Formula & System & Functional & Remark & Segregation energy relative to a substitutional site in bulk Cu (negative = favorable segregation) [eV] \\
\hline
Te at the Σ5 (310)[001] symmetric tilt grain boundary in fcc Cu & substituting on the most open Cu site, one solute atom per 0.81 nm² & r²SCAN & this method missed its lab check & -1.16 \\